With r²SCAN+rVV10, we obtain for a Co interstitial defect (Co_i) in Al4Sb3As (P-43m) (alloy with ordered site occupancies) a distance from the Co atom to its nearest neighbour, Al (charge +1) of 2.71 Å and a distance from the Co atom to its nearest neighbour, Al (charge 0) of 2.72 Å.